DFT results

- perovskite SrTiO3 with 6 Hf for Ti in 8 formula units, one quasi-random cell, stress-free, space group P21: PBEsol (remark: not checked against measurements) frequency of the lowest optical mode at Γ in the 40-atom cell without LO-TO splitting 64 cm^-1, highest optical phonon frequency at q = 0 (40-atom cell, no non-analytical correction) 822 cm^-1
- the reaction MoO2(CH3)Cl* + H* → MoO2Cl* + CH4* on Mo(321): optB88-vdW//rev-vdW-DF2 (remark: this method puts whole depositions too far uphill) energy change of the surface reaction, each species adsorbed on its own 0.17 eV
- addition reaction MoOF4 + NH3 → Mo(NH2)(OH)F4 in the gas phase: ωB97M-V//ωB97X-D3(BJ) (ωB97X-V for some structures) κ_Eckart (highest TS, 100 °C) 2.5, κ_Eckart (highest TS, 200 °C) 1.7, κ_Eckart (highest TS, 300 °C) 1.4, κ_Eckart (highest TS, 400 °C) 1.3
- diamond cubic Si, V_{Si}–Sn_{Si} complex, charge -1, spin 1/2, about C2h symmetry, nucleus: Si with 4 Si at 2.36 to 2.38 Å, 6.69 Å from the atom with the most spin, mean of 2 alike: DD-PBE0 on HSE06 geometries (remark: sensitive to the k-mesh; the isotropic part lacks core polarization) A_iso(²⁹Si) 3.41 MHz, anisotropic part b of the silicon-29 hyperfine interaction (where A∥ = a + 2b) 0.40 MHz
- Al2Ca [Fd-3m, cubic], V_{Ca}: RPBE + dilute-defect thermodynamics (remark: the same calculation in r2SCAN missed its lab check on diffusion in compounds) apparent activation energy of defect formation at 300 °C in the perfectly stoichiometric compound 1.35 eV, apparent defect formation energy at 300 °C, 0.2 at.% excess Al 0.55 eV, apparent defect formation energy at 300 °C, 0.2 at.% excess Ca 2.47 eV
- the reaction cyclo[CCCHCHCH]* → CCHCHCHC* on Al-terminated Al3Ta(110): harmonic transition-state theory on r2SCAN+rVV10//rev-vdW-DF2 (remark: the same calculation in rev-vdW-DF2 missed its lab check on barriers) base-10 logarithm of the forward reaction rate constant in s⁻¹ at 200 °C 4.7, base-10 logarithm of the forward reaction rate constant in s⁻¹ at 300 °C 6.2, base-10 logarithm of the forward reaction rate constant in s⁻¹ at 400 °C 7.2, log10 k_r (s⁻¹) for the reverse reaction at 300 °C 9.3
- BaHg [Pm-3m, cubic], relaxed using the r2SCAN functional: PBEsol + Boltzmann transport with a constant mean free path (remark: the same calculation in r2SCAN missed its lab check; the mean Hall coefficient's sign depends on the scattering that is assumed) low-field ordinary Hall constant at 295 K (positive if hole-like) 1.89 ×10⁻¹⁰ m³/C
- rutile (TiO2), Ga_{Ti}, q = +1, S = 1, approx. Cs point group: r2SCAN on HSE06 geometries sum of Ga atomic spin populations -0.01 electrons, sum of O atomic spin populations 2.15 electrons, sum of Ti atomic spin populations -0.14 electrons